First-principles data

LiPdCuSn [F-43m]; r2SCAN+rVV10; magnetic moment 0.00 Bohr magnetons per atom
Cr2AlC MAX phase; PBEsol; magnetic moment 0.00 Bohr magnetons per atom
Ta10Te5Se13 [Cmc21]; r2SCAN+rVV10; magnetic moment 0.08 Bohr magnetons per atom
NpB6O12 [R-3]; r2SCAN+rVV10 (remark: the magnetic order is undecided); magnetic moment 0.05 Bohr magnetons per atom
Bi2Ge4O11 [P4_2/m]; r²SCAN; magnetic moment 0.00 Bohr magnetons per atom
Tb4Zr2N5 [C2/m]; r²SCAN (remark: 4f moments left out); magnetic moment 0.00 Bohr magnetons per atom
LiLa2BiO6 [P21/c]; r²SCAN; magnetic moment 0.00 Bohr magnetons per atom
orthorhombic CuS [Cmcm]; r²SCAN; magnetic moment 0.00 Bohr magnetons per atom